Computed values

formula & system & functional & remark & E_vac − E_VBM [eV] \\
\hline
Bi1 In1 Sn1 Te4 & two-dimensional (2D) nanosheet & r2SCAN & doubtful & 5.32 \\
In1 Sb1 Sn1 Te4 & two-dimensional (2D) nanosheet & r2SCAN & doubtful & 5.32 \\
Sn2SeTe & sheet, +1% biaxial strain in its plane & PBEsol & - & 4.21 \\
Hg6 S3 Se2 Te1 & two-dimensional (2D) nanosheet, +2.4% biaxial strain in its plane & r2SCAN & doubtful & 5.66 \\
Sb3 Sc1 Se4 Te2 & two-dimensional (2D) nanosheet, +3% uniaxial strain in its plane, at right angles to a shortest lattice vector & PBEsol & doubtful & 5.60 \\
Mo2 S6 W1 & two-dimensional (2D) nanosheet, +1.5% biaxial strain in its plane & rev-vdW-DF2 & - & 5.91 \\
ZrSe3 & sheet, +1.2% biaxial strain in its plane & r2SCAN & - & 5.69 \\
titanium disulfide & two-dimensional (2D) nanosheet & r2SCAN & - & 6.11 \\
Bi2 Ge2 Se5 & two-dimensional (2D) nanosheet, +1% biaxial strain in its plane & PBEsol & - & 5.49 \\
Ga1 Ge1 Sb1 Te4 & two-dimensional (2D) nanosheet & HSE06 & doubtful & 4.81 \\
S2 Sb2 Se1 & two-dimensional (2D) nanosheet & PBEsol+D3(BJ) & - & 5.28 \\
Ge1 Sb2 Se4 & two-dimensional (2D) nanosheet & rev-vdW-DF2 & doubtful & 5.04 \\
Se2 Sn1 Zn1 & two-dimensional (2D) nanosheet, +3.6% biaxial strain in its plane & PBEsol+D3(BJ) & doubtful & 5.30 \\
ordered Hf0.8Zr0.2Se2 & two-dimensional (2D) nanosheet & PBEsol & - & 5.47 \\
ordered In0.75Ga0.25Te & two-dimensional (2D) nanosheet, -1.5% uniaxial strain along a shortest lattice vector & HSE06@PBE & - & 5.74 \\
zirconium diselenide & two-dimensional (2D) nanosheet & HSE06 & - & 6.19 \\
B2 N1 Sb1 & two-dimensional (2D) nanosheet & LDA & - & 4.71 \\
indium(III) bromide & two-dimensional (2D) nanosheet & PBEsol & - & 7.28 \\
AmOBr & sheet & LDA+U+SOC & - & 6.34 \\
In1 Si1 Te3 & two-dimensional (2D) nanosheet, +1.5% biaxial strain in its plane & LDA & - & 5.46 \\
GaB3N2P2 & sheet, +2% uniaxial strain in its plane, at right angles to a shortest lattice vector, other dimensions held & r2SCAN & doubtful & 5.31 \\
Pt3 S2 Se2 Te2 & two-dimensional (2D) nanosheet, -1% biaxial strain in its plane & PBEsol & - & 5.03 \\
yttrium iodide & two-dimensional (2D) nanosheet, on the lattice of NpI3 & HISS & - & 6.70 \\
Cl2 Nb1 Se2 & two-dimensional (2D) nanosheet, +2% uniaxial strain in its plane, at right angles to a shortest lattice vector, other dimensions held & HLE17 & - & 6.87 \\
thallium(I) oxide & two-dimensional (2D) nanosheet & r2SCAN & - & 5.01 \\
ordered WS1.5Te0.5 & two-dimensional (2D) nanosheet & HSE06 & doubtful & 6.21 \\
BiSbTe3 & sheet, +2% uniaxial strain along a shortest lattice vector & HSEsol & - & 5.51 \\
SnGeSe4 & sheet & HSE06 & doubtful: this k-mesh is coarse for a metal & 6.35 \\